Task: estimate the PBEsol, with HSE06's band energies result for beta-GaS [P63/mmc].
Answer: momentum relaxation time τm of electrons 29 fs, best-axis electron mobility from a full-matrix-element calculation 100 cm²/(V s), electron density-of-states effective mass (HSE06) 1.54 mₑ, abs(S) at ne = 10¹⁸ cm⁻³ (same model) 490 uV/K, μ(m*_DOS/m0)^(3/2) for electrons 180 cm²/(V s) and electron mobility along [001] (tetragonal) or [0001] (trigonal or hexagonal) 86 cm²/(V s)

Q: What does r²SCAN+rVV10 give for NaTaTe2 [P63/mmc]?
A: The formation energy is -0.63 eV per atom.